Calculated properties

Hf0.5Zr0.5O2, tetragonal, S.G. P42/nmc, cation sites 6.25% Ca and 6.25% W (fully relaxed, single Hf14Zr14Ca2W2O64 SQS) was studied in DFT-LDA (remark: the same calculation in r2SCAN+rVV10 missed its lab check; the tetragonal cell is distorted, and is tetragonal only on average), where its one third of the trace of the static dielectric tensor at fixed strain equals 36.1, its lowest principal low-frequency permittivity at constant strain, electronic plus ionic equals 25.3, its intermediate principal low-frequency dielectric constant at constant strain, ionic plus electronic equals 35.8 and its largest principal static dielectric constant at fixed strain equals 47.3.
polar orthorhombic (Pca21) Hf0.5Zr0.5O2 with Ga on 6.25% of the cation sites and compensating vacancies on 1.56% of the O sites ((001) film at 0% biaxial strain, one quasi-random Hf15Zr15Ga2O63 cell) was studied in DFT-LDA (remark: not checked against measurements), where its one third of the trace of the static dielectric tensor at fixed strain equals 24.7, its ε⊥ (static, normal to the film plane, fixed strain) equals 28.1, its average high-frequency dielectric constant ε∞ equals 5.27, its low-frequency dielectric constant along [100], the long axis, at constant strain equals 20.5, its static relative permittivity εr along the b axis at constant strain equals 25.4 and its static dielectric constant parallel to the polarization axis c at constant strain equals 28.1.
Within r2SCAN meta-GGA, tetragonal Hf0.5Zr0.5O2:Ce (P42/nmc, Ce at 25% of cations) (fully relaxed, single Hf12Zr12Ce8O64 SQS) (remark: the same calculation in r2SCAN+rVV10 missed its lab check; the tetragonal cell is distorted, and is tetragonal only on average) is found to have a one third of the trace of the static dielectric tensor at fixed strain of 44.9, a lowest principal low-frequency permittivity at constant strain, electronic plus ionic of 23.5, an intermediate principal low-frequency dielectric constant at constant strain, ionic plus electronic of 51.5 and a largest principal static dielectric constant at fixed strain of 59.6.
Eu-doped tetragonal (P42/nmc) HfO2 with Eu on 6.25% of cation sites and compensating vacancies on 1.56% of O sites (fully relaxed, single Hf30Eu2O63 SQS) was studied in r2SCAN+rVV10 (remark: this method missed its lab check; the tetragonal cell is distorted, and is tetragonal only on average; the cell is held, and may deform if free), where its one third of the trace of the static dielectric tensor at fixed strain equals 44.2, its lowest principal low-frequency permittivity at constant strain, electronic plus ionic equals 21.9, its intermediate principal low-frequency dielectric constant at constant strain, ionic plus electronic equals 50.0 and its largest principal static dielectric constant at fixed strain equals 60.5.
Within DFT (PBEsol), P-doped t-Hf0.5Zr0.5O2 (P42/nmc) with 12.5% of cation sites substituted and 3.12% of cation sites vacant for charge compensation (fully relaxed, single Zr14Hf13P4O64 SQS) (remark: the same calculation in r2SCAN+rVV10 missed its lab check; the tetragonal cell is distorted, and is tetragonal only on average) is found to have a one third of the trace of the static dielectric tensor at fixed strain of 28.6, a lowest principal low-frequency permittivity at constant strain, electronic plus ionic of 21.3, an intermediate principal low-frequency dielectric constant at constant strain, ionic plus electronic of 29.6 and a largest principal static dielectric constant at fixed strain of 35.0.
rutile TiO2 with 1 Y for Ti and 1 F for O in 8 formula units (lowest arrangement found, stress-free, space group Cm, the ideal rutile cell's axes a ≤ b, single domain at 0 K and fixed strain) was studied in DFT-LDA (remark: the same calculation in r2SCAN+rVV10 missed its lab check; undoped rutile TiO2 comes out much too soft), where its mean static dielectric constant ε0 equals 65.4, its εs along a equals 66.4, its static permittivity εb equals 66.4 and its static dielectric tensor component εcc equals 63.5.
Within DFT-LDA, Ge-substituted Pca2₁ Hf0.5Zr0.5O2, 9.38% of cation sites (fully relaxed, single Zr15Hf14Ge3O64 SQS) is found to have a one third of the trace of the static dielectric tensor at fixed strain of 25.0, a low-frequency dielectric constant along [100], the long axis, at constant strain of 19.6, a static relative permittivity εr along the b axis at constant strain of 27.2 and a static dielectric constant parallel to the polarization axis c at constant strain of 28.3.
Within DFT (PBEsol), Er-doped tetragonal (P42/nmc) Hf0.5Zr0.5O2 with Er on 6.25% of cation sites and compensating vacancies on 1.56% of O sites (coherent with the (111) plane of the polar phase at -2% biaxial strain, in its own most stable orientation, one SQS supercell (Hf15Zr15Er2O63)) (remark: the same calculation in r2SCAN+rVV10 missed its lab check; the tetragonal cell is distorted, and is tetragonal only on average) is found to have a one third of the trace of the static dielectric tensor at fixed strain of 35.4, a static permittivity normal to the film at fixed strain, with its fourfold axis at about 55° to the film's normal of 39.3, a lowest principal low-frequency permittivity at constant strain, electronic plus ionic of 21.0, an intermediate principal low-frequency dielectric constant at constant strain, ionic plus electronic of 38.1 and a largest principal static dielectric constant at fixed strain of 47.1.
Within DFT-LDA, tetragonal (P42/nmc) Hf0.5Zr0.5O2 with Y on 3.12% of the cation sites and H on 1.56% of the anion sites (stress-free, one quasi-random Zr16Hf15YO63H cell) (remark: the same calculation in r2SCAN+rVV10 missed its lab check; functionals disagree widely) is found to have a one third of the trace of the static dielectric tensor at fixed strain of 45.6, a lowest principal low-frequency permittivity at constant strain, electronic plus ionic of 19.7, an intermediate principal low-frequency dielectric constant at constant strain, ionic plus electronic of 57.5 and a largest principal static dielectric constant at fixed strain of 59.5.
Within r2SCAN+rVV10 with PBEsol's Born charges and ε∞, perovskite SrTiO3:La,Al (4 La_Sr + 4 Al_Ti per 8 f.u.) (one quasi-random cell, stress-free, space group Cc, pseudocubic axes a ≤ b ≤ c, single domain at 0 K and fixed strain) (remark: this method missed its lab check; omits the quantum motion that keeps real SrTiO3 non-polar) is found to have a mean static dielectric constant ε0 of 42.9, an εs along a of 43.2, a static permittivity εb of 42.7 and a static dielectric tensor component εcc of 42.7.
Within DFT (PBEsol), Sc/F co-substituted tetragonal ZrO2 of space group P42/nmc, with Sc on 12.5% of cation sites and F on 6.25% of anion sites (fully relaxed, single Zr28Sc4O60F4 SQS) (remark: the same calculation in r2SCAN+rVV10 missed its lab check; the tetragonal cell is distorted, and is tetragonal only on average) is found to have a one third of the trace of the static dielectric tensor at fixed strain of 37.5, a lowest principal low-frequency permittivity at constant strain, electronic plus ionic of 20.7, an intermediate principal low-frequency dielectric constant at constant strain, ionic plus electronic of 38.7 and a largest principal static dielectric constant at fixed strain of 52.9.
Gd-doped tetragonal (P42/nmc) ZrO2 with Gd on 12.5% of cation sites and compensating vacancies on 3.12% of O sites (fully relaxed, single Zr28Gd4O62 SQS) was studied in r2SCAN+rVV10 (remark: this method missed its lab check; the cell is held, and may deform if free), where its one third of the trace of the static dielectric tensor at fixed strain equals 36.3, its lowest principal low-frequency permittivity at constant strain, electronic plus ionic equals 28.9, its intermediate principal low-frequency dielectric constant at constant strain, ionic plus electronic equals 35.1 and its largest principal static dielectric constant at fixed strain equals 44.8.